Calculated properties

Ca2MgAg3 (P-3m1), Ta substituting for Ca (site 2 of 3), 1 in 12; MACE-MPA-0 (machine-learned potential); substitution energy: 2.26 eV
Sn2ReMoS8 (P1, #1), In-on-Sn substitution (site 1 of 2), 1 in 6; optB88-vdW (remark: doubtful: it includes the strain energy of another functional's geometry); substitution energy: -0.24 eV
LaAu3In4 (P4/mmm), Cd substituting for Au (5-fold site), 1 in 12; r2SCAN+SOC (remark: doubtful: it includes the strain energy of another functional's geometry); substitution energy: 0.78 eV
Cd4Hg3S6Se (P1), Te substituting for S (site 6 of 6), 1 in 12; r2SCAN; substitution energy: 0.48 eV
AlAgTe2 (I-42d, #122), Re-on-Ag substitution, 1 in 8; r2SCAN; substitution energy: 4.61 eV
Rh7Ta (Fm-3m, #225), Fe-on-Rh substitution (next to 12 Rh), 1 in 28; r2SCAN; substitution energy: -0.26 eV
Cu3AsS4 (Pmn2_1, #31), P-on-S substitution (site 2 of 3), 1 in 16; PET-OMAD-S (machine-learned potential); substitution energy: 0.75 eV
D019 Ir3W, Mg-on-Ir substitution, 1 in 18; HSE06; substitution energy: 0.88 eV
In2GaAsSb2 (I-4m2), Al substituting for In, 1 in 10; PBEsol; substitution energy: -0.23 eV
ZrO2 (P42/nmc), Sn substituting for Zr, 1 in 16; r2SCAN+D3(BJ)-ATM; substitution energy: 6.01 eV
Heusler AlAu2Sc, Pb-on-Al substitution, 1 in 8; r2SCAN; substitution energy: 0.95 eV
Pd2Ge (I4/mmm, #139), Bi-on-Ge substitution, 1 in 8; HSE06; substitution energy: 1.32 eV
Cd3SSe2 (Cc, #9), P-on-S substitution, 1 in 6; PET-OMat-S (machine-learned potential); substitution energy: 1.75 eV
Sn2VMoS8 (P3m1, #156), Te-on-S substitution (site 2 of 8), 1 in 32; rVV10; substitution energy: 1.08 eV
Sc4STe5 (P-1), Se substituting for Te (site 1 of 3), 1 in 15; HSE06 (remark: doubtful: it includes the strain energy of another functional's geometry); substitution energy: -0.70 eV
Cd3In2GeO8 (P1), Ga substituting for Cd (site 1 of 3), 1 in 6; LDA (remark: doubtful: it includes the strain energy of another functional's geometry); substitution energy: -2.12 eV
zircon (ZrSiO4), Ga-on-Si substitution, 1 in 6; HSE06; substitution energy: 7.05 eV
Ca3TeO6 (P21/c), As substituting for O (site 2 of 3), 1 in 24; r2SCAN; substitution energy: 7.09 eV
SnTl2MgS4 (I-42m, #121), Sb-on-Sn substitution, 1 in 4; r2SCAN; substitution energy: 1.62 eV
Ta2Nb4CN5 (P-6m2), O substituting for N (site 1 of 3), 1 in 20; r2SCAN; substitution energy: -1.74 eV
Sn2Cu (Fm-3m, #225), Sb-on-Sn substitution, 1 in 16; optB88-vdW (remark: doubtful: it includes the strain energy of another functional's geometry); substitution energy: 0.05 eV
SnLa4Se3 (I4/mmm, #139), Ti-on-Sn substitution, 1 in 4; MACE-MPA-0 (machine-learned potential); substitution energy: 3.91 eV
NbZr2HfN4 (P4/mmm, #123), Bi-on-Zr substitution, 1 in 8; TM (remark: doubtful: it includes the strain energy of another functional's geometry); substitution energy: 7.58 eV
Ga2Mg (I4/mmm, #139), Zn-on-Mg substitution, 1 in 9; LDA (remark: doubtful: it includes the strain energy of another functional's geometry); substitution energy: 0.34 eV
AgYCaS3 (C2/m, #12), As-on-S substitution (next to 4 Ag and 2 Y), 1 in 18; LDA (remark: doubtful: it includes the strain energy of another functional's geometry); substitution energy: 2.21 eV
SnFeLa2O6 (R-3, #148), Zr-on-La substitution, 1 in 6; r2SCAN+rVV10 (remark: not the ground state; doubtful: it includes the strain energy of another functional's geometry); substitution energy: 1.42 eV
Pb4S3Te (Pm, #6), Bi-on-Pb substitution (site 1 of 4), 1 in 16; r2SCAN (remark: doubtful: it includes the strain energy of another functional's geometry); substitution energy: 1.24 eV
fct PtCo, Au-on-Co substitution, 1 in 16; r2SCAN+rVV10 (remark: doubtful: it includes the strain energy of another functional's geometry); substitution energy: 0.72 eV
TlMo2O2Cl7 (P-1), Sc substituting for Mo (5-fold site), 1 in 8; r2SCAN (remark: doubtful: it includes the strain energy of another functional's geometry); substitution energy: -0.62 eV
Ni3TiCa2As4 (C222, #21), Sb-on-As substitution (site 2 of 3), 1 in 12; r2SCAN (remark: doubtful: it includes the strain energy of another functional's geometry); substitution energy: 0.88 eV
Si6C (R3m), S substituting for C (site 1 of 2), 1 in 8; r2SCAN+SOC (remark: doubtful: it includes the strain energy of another functional's geometry); substitution energy: -2.52 eV
Sn2PtSc6 (P31m, #157), Ga-on-Sn substitution, 1 in 12; PET-OMat-S (machine-learned potential); substitution energy: 0.40 eV